First-principles data

formula	space group	case	theory	remark	lattice thermal conductivity at 300 K (with only the defect's mass change) [W/(m K)]	lattice thermal conductivity at 300 K (with only the defect's force-constant change) [W/(m K)]
4H-SiC	P63mc, hexagonal	ruthenium incorporated on the silicon sublattice (Ru_Si), polytype 4H, site Si_h, defect charge q = 0, defect conc. 1E20/cm3, directional avg.	HSE06 (partly with r2SCAN force constants) + T-matrix and Boltzmann transport	the same calculation in r2SCAN missed its lab check; from a small supercell, whose images affect the defect strongly	194	328